Simulation summary

When hexagonal Sc₂Ir₃Ga (P6₃/mmc) is calculated with r2SCAN, the cell volume per atom is 16.4 Å3/atom. When tantalum-doped WS₂ with a dopant concentration of 10^19.25 cm⁻³, annealed at 425 °C after growth at 800 °C, an anion share of 0.7 and a hydrogen partial pressure of 10^−3.5 bar is calculated with our DFT code (r2SCAN) (remark: hydrogen from H2 or its compound with the anion, whichever gives it the lower chemical potential; in holes, at the solubility limit), the common logarithm of the doping limit per cubic centimetre is 20.61. When Ba4Cu2O7 (C2/m) is calculated with r2SCAN, the ρ_calc is 6.29 g/cm³, the cohesive energy (E_coh) is 4.81 eV/atom and the DOS at E_F is 0.255 per eV per atom. We ran r2SCAN+rVV10 on half-Heusler HfIrSb and found that its cell volume per atom is 20.6 Å3/atom. When monoclinic LaNiAl (C2/m) is calculated with r2SCAN, the enthalpy of formation is -0.53 eV/atom. We ran r2SCAN+rVV10 on ThPb4Bi (Cmcm) and found that its ρ_calc is 11.42 g/cm³, its energy relative to competing phases is 76 meV/atom, its cohesive energy (E_coh) is 3.77 eV/atom and its DOS at E_F is 0.55 per eV per atom. When H|Si2Ge1|H at +1% strain with 24.5×10¹² holes per cm² is calculated with Quantum ESPRESSO (PBE, charged gate), the electric-field-induced band gap shift is -95 meV. When orthorhombic Ba₂Pt (Pnnm) is calculated with PBE, the net spin moment is 0.00 μB/atom. When triclinic Ag₂SiSe₃ (P1) is calculated with r2SCAN+rVV10, the theoretical VBM–CBM gap is 1.53 eV. We ran r2SCAN on hexagonal DyIr₃B₂ (P6/mmm) and found that its enthalpy of formation is -0.77 eV/atom. When GaSb at +2% strain is calculated with VASP (mBJ), the bimolecular radiative recombination coefficient B is 1.11 10⁻¹⁰ cm³/s, the log10 of the direct hole Auger coefficient C_p is -27.31 cm⁶/s and the intervalley separation from Γ to the lowest X or L valley is 0.263 eV. We ran our DFT code (r2SCAN) on AlSb, doped with 10^17.6 cm⁻³ Mg, grown at 540 °C with anion share 0.5 and 10^−1 bar of hydrogen, annealed at 450 °C and found that its log₁₀ of the free-hole density n_h in cm⁻³ is 17.53 and its supersaturation in energy terms is -0.498 eV.